Calculated properties

compound	space group	functional	formation energy per atom [eV/atom]
RbNbS2	P63/mmc	DFT (r2SCAN)	-1.33